TiVMo in P3m1, (10-11) surface
functional: DFT (r2SCAN)
surface energy: 2.53 J/m²

TaIr4Si in P21/m, (023) surface
functional: DFT (r2SCAN)
surface energy: 2.42 J/m²